{"formula": "HgNaF4", "sg": "I-4m2", "xc": "r2SCAN", "calculated band gap [eV]": 1.02}
{"formula": "NbLuBa2O6", "sg": "C2/m", "xc": "DD-r²SCANH with spin-orbit coupling", "calculated band gap [eV]": 5.35}
{"formula": "Mo3Zn2O8", "sg": "R3m", "xc": "r²SCAN+D4", "calculated band gap [eV]": 1.60, "experimental value": "Mo3Zn2O8 (P63mc): band gap 1.9 eV"}
{"formula": "Ti3C2O2", "sg": "R-3m", "xc": "r²SCAN+rVV10", "calculated band gap [eV]": 0.00}
{"formula": "ZnSrAsF", "sg": "P4/nmm", "xc": "DD-r²SCANH with spin-orbit coupling", "calculated band gap [eV]": 1.74}
{"formula": "Li2PdO2", "sg": "Immm", "xc": "r²SCANh", "calculated band gap [eV]": 2.69}
{"formula": "ZnAuPd2", "sg": "P4/mmm", "xc": "r2SCAN", "calculated band gap [eV]": 0.00}
{"formula": "cesium hexafluorogermanate", "sg": "Fm-3m", "case": "start: r²SCAN", "xc": "GW (G₀W₀@r²SCAN)", "calculated band gap [eV]": 11.32}
{"formula": "Se2S3Cl2", "sg": "C2", "xc": "r²SCAN+D4", "calculated band gap [eV]": 2.26}
{"formula": "ErHTe", "sg": "P-6m2", "xc": "GW (G₀W₀@r²SCAN)", "remark": "4f levels left out", "calculated band gap [eV]": 2.59}
{"formula": "FeCuLaBaO5", "sg": "Pmmm", "xc": "r²SCAN+U", "calculated band gap [eV]": 1.00}
{"formula": "LaEuMg", "sg": "I4mm", "xc": "PBE", "calculated band gap [eV]": 0.00}
{"formula": "PtSr2H6", "sg": "Cmce", "xc": "HSE06", "calculated band gap [eV]": 2.06}
{"formula": "Sn2AlNa", "sg": "P212121", "xc": "PBE", "calculated band gap [eV]": 0.38}
{"formula": "TcC4N3", "sg": "R-3c", "xc": "r2SCAN", "calculated band gap [eV]": 0.08}
{"formula": "half-Heusler AlLiSi", "xc": "HSE06", "calculated band gap [eV]": 0.48}